amorphous Si3N4 with 4.3 NH2 and 4.3 NH per nm², carrying the product of N-H* + RuCp2 → N-Ru(C5H5)* + CpH, H2 adsorbed, 1.16 nm² cell | rev-vdW-DF2//r2SCAN+rVV10 (remark: not checked against measurements; one patch of a glass that a learned potential made; the reference surface relaxed to a lower form; the slab has a lower form) | molecular ΔE_ads (negative for binding): -0.08 eV
Si on Hf's site in free-standing monolayer 1T-HfS2 | rev-vdW-DF2 (remark: such values missed their lab check) | (0/-) thermodynamic transition level above the valence band edge: 1.15 eV | (0/-) thermodynamic transition level below the conduction band edge: 0.07 eV | CTL (0/-1) w.r.t. vacuum: -5.37 eV | (-/2-) thermodynamic transition level above the valence band edge: 1.57 eV | (-/2-) thermodynamic transition level below the conduction band edge: -0.35 eV | CTL (-1/-2) w.r.t. vacuum: -4.95 eV
free-standing (101) slab of tetragonal (P42/nmc) ZrO2 with 6 cation layers, indexed on a 3.6 × 3.6 × 5.2 Å cell, bare, doped with 1 Si for Zr per 45 Å² cell, dopants in the middle layers | LDA on r2SCAN+rVV10 geometries (remark: not checked against measurements) | E_sol (α-cristobalite in, m-ZrO2 out): 0.726 eV per Si | magnitude of the doping-induced change in the vacuum-level step: 0.08 eV
the third intermediate in the aqueous cleavage of the Sn-O bond of Sn(CH3)(OH)2-OSn(OH)2CH3 (a cluster model of a tin-oxo resist) by oxalic acid, 3 further explicit waters, etchant at 1 mol/L, a path on which the metal first binds the new group; at this point: with the bond whole and a new group other than water on the metal | B3LYP-D4/C-PCM | distance between the central Sn and the leaving O: 2.157 Å
α-cristobalite SiO2(101) with a surface NH2 density of 4.9 nm⁻², reaction N-H* + HfCl4 → N-HfCl3* + HCl, A = 1.63 nm² per cell | optB88-vdW//r2SCAN+rVV10 (remark: r2SCAN+rVV10 missed its lab check on barriers; the slab has a lower form; the surface is metastable, as it has a lower form) | E_TS − E_IS, with the adsorbed state as initial state (IS): 1.21 eV | apparent barrier (transition state vs. separated reactants): -0.47 eV
rutile O2Ti, vacancy–vacancy complex (VO–VTi), charge -1, spin 1/2, about C1 symmetry, nucleus: O with 3 Ti at 1.89 to 2.07 Å, 2.84 Å from the atom with the most spin | HSE (remark: this charge is never the stable one) | ¹⁷O isotropic hyperfine coupling constant: -3.67 MHz | A_dip(¹⁷O) (A∥ = A_iso + 2A_dip): -3.69 MHz | quadrupolar coupling constant χ of oxygen-17: 1.72 MHz | η_EFG: 0.82 | net spin within the atom's Voronoi cell: 0.019 electrons | s-orbital spin population in the atom's PAW sphere: 0.001 electrons
the reaction CH2C(CH)OH* → CH2COH* + CH* on Ir(111) | harmonic transition-state theory on RPBE//rev-vdW-DF2 | log10 k_f(200 °C) in s⁻¹: 7.2 | log10 k_f(300 °C) in s⁻¹: 8.2 | log10 k_f(400 °C) in s⁻¹: 8.9 | log10(k_rev/s⁻¹) at 300 °C, per site at unit coverages: 3.0
loss of one F atom from adsorbed SiF3CH3 to the surface, forming SiF2CH3* and F*, on Si-terminated WSi2(112) in the tetragonal phase | harmonic transition-state theory on r2SCAN+rVV10//rev-vdW-DF2 (remark: the same calculation in rev-vdW-DF2 missed its lab check on barriers) | log10 k_f(200 °C) in s⁻¹: 2.5 | log10 k_f(300 °C) in s⁻¹: 4.1 | log10 k_f(400 °C) in s⁻¹: 5.3 | log10(k_rev/s⁻¹) at 300 °C, per site at unit coverages: -3.6 | log10 of the fraction of gas-phase collisions with the surface that lead to reaction at 300 °C: -8.7
wurtzite AlN with 8.33% Ca and 8.33% Ti on the cation sublattice, (0001) monodomain film, in-plane biaxial strain -3%, a single quasi-random Al40Ca4Ti4N48 configuration | LDA (remark: not checked against measurements) | elastic stiffness C11: 367 GPa | elastic stiffness C12: 176 GPa | elastic stiffness C13: 130 GPa | elastic stiffness C33: 362 GPa | elastic stiffness C44: 81 GPa
dimerized Si(100)-(2×1) slab with one Si–NH2 and one Si–H bond per dimer (all Si–NH2 on the same side of the row), band of the antisymmetric C-H stretch of CH3 bonded to Si (6 modes per cell) at the reacting site after the step N-H* + SiMe3(NMe2) → N-SiMe3* + HNMe2, in-plane cell area of 1.2 nm² | r2SCAN+rVV10 (remark: not checked against measurements; this method's intensities are noisy on Si and Ge, and weak ones by twofold or more; the product may have lower forms) | IR intensity per cell with the field normal to the surface: 20 km/mol
amorphous In-Ga-O with In:Ga = 1:1, O atom (bonded to 2 In and 1 Ga; 3.59 Å from the defect) at an O vacancy (charge +2; the missing O was bonded to 2 In and 1 Ga; nearest metals In at 2.1 Å, In at 2.7 Å, Ga at 3.0 Å, Ga at 3.1 Å and Ga at 3.2 Å) | r²SCAN (remark: such values missed their lab check; a learned potential made the glass; includes a lasting rearrangement of the glass) | ¹⁷O quadrupolar coupling constant C_Q: 5.81 MHz | quadrupolar asymmetry: 0.47
surface reaction AlH3Cl* + TiCl3* → TiHCl3* + AlH2Cl* on the Al-terminated γ-TiAl(110) surface | harmonic transition-state theory on RPBE//rev-vdW-DF2 (remark: a bond is so stretched that an adsorbate may be little more than its pieces; may include the slab's own magnetism) | log₁₀(k_1/s⁻¹), forward step, per site with θ = 1 for each adsorbed reactant, T = 200 °C: 10.4 | log₁₀(k_1/s⁻¹), forward step, per site with θ = 1 for each adsorbed reactant, T = 300 °C: 10.8 | log₁₀(k_1/s⁻¹), forward step, per site with θ = 1 for each adsorbed reactant, T = 400 °C: 11.1
calcium-doped HfO2 in the polar Pca2_1 phase, Ca on 6.25% of cation sites with compensating V_O on 3.12% of O sites, ε_biax = 0%, (111) film, one Hf30Ca2O62 SQS, monodomain, axes: 1 long, 3 along P (P = 0 in fluorite) | r2SCAN+rVV10 (remark: not checked against measurements) | elastic stiffness C44: 89 GPa | elastic stiffness C55: 82 GPa | elastic stiffness C66: 115 GPa
SrTiO3 perovskite, I4/mcm phase, (001) film, biaxial strain of -0.5%, a ≤ b in pseudocubic notation | LDA (remark: not checked against measurements; functionals disagree on whether it's polar; omits the quantum motion that keeps real SrTiO3 non-polar) | ionic polarization P_ion (nominal charges): 0.0 μC/cm²
product complex of the gas-phase reaction HfCp2Cl2 + HOSiH2OSiH2OH → Hf(OSiH2OSiH2OH)CpCl2 + CpH, singlet; second reactant: a molecular model of a pair of neighbouring silanols; surface modeled: silica | ωB97X-D3(BJ) | length of the Hf–C bond that is cleaved in the reaction: 3.39 Å | Hf–C Mayer BO (bond cleaved in the reaction): 0.17 | length of the H–O bond that is cleaved in the reaction: 2.64 Å | H–O Mayer BO (bond cleaved in the reaction): 0.00 | hafnium–oxygen distance for the bond that the reaction forms: 1.98 Å | Mayer bond order (MBO) of the Hf–O bond created during the reaction: 0.93
gas-phase reaction Zr(NMe2)3(OSiH3) → Zr(NMe2)3 + OSiH3 | CCSD(T)//PBE0-D3(BJ) (remark: not checked against measurements) | BDE at 298 K: 571.3 kJ mol⁻¹